{"compound": "P-6m2 NbN(10-10) on F-43m CdSe(110)", "method": "r2SCAN+rVV10", "remark": "this method failed a lab check: work of separation", "ideal work of separation [J/m^2]": 0.47}
{"compound": "amorphous HfSiO4 with a crystalline RuW overlayer", "method": "r2SCAN", "remark": "a learned potential made the glass; this method failed its lab check", "effective work function (EWF) [eV]": 4.526}